DFT results

r2SCAN gives Ag₂Cr₂GeS₆(13-1) [C2/m] (top layer 3 S, then Ag₂Cr₂Ge) a mean tensile surface stress (τ11 + τ22)/2 of 0.5 N/m.
r2SCAN+rVV10 gives BaCuSi [P4/nmm] an area-normalized exfoliation energy of 32.4 meV Å⁻², an exfoliation energy E_exf of 94 meV per atom, a monolayer density of states at the Fermi level of 0.84 per eV per atom, a single-layer work function Φ of 2.53 eV and a monolayer thickness between outermost atomic centers of 5.29 Å.
HSE06 gives MgTeO₄(010) [P2/c] (top layer 2 O, then Mg, from the bulk band edges) an electron affinity χ of 4.88 eV.
r2SCAN predicts that the (010) surface of Ag3MgF6 [P21/c] (ending in half a plane of F over half a plane of F, Ag, F, AgMg, F, Ag, 2 F, 2 F and Ag, from the bulk band edges) has an ionisation energy of 7.05 eV.
r2SCAN+rVV10 with HSE06 band edges predicts that Sn_Mg in chalcopyrite MgSnAs₂ has an emission FWHM at 300 K for hole capture in charge state +1 of 0.22 eV.
r2SCAN gives SrAlSiH(10-10) [P3m1] (top layer Sr, then Si, from the bulk band edges) an electron affinity χ of 1.39 eV.
r2SCAN+rVV10 gives Va_Se (q = 0) in In₂TeSe₂ [I4₁md] (Se-rich) a formation energy E_f of 1.92 eV.
HSE06 gives Pb₄ZrTi₃O₁₂(110) [I4mm] (top layer half a layer of O, then Pb₂ZrTiO₂, from the bulk band edges) an ionisation energy of 5.79 eV.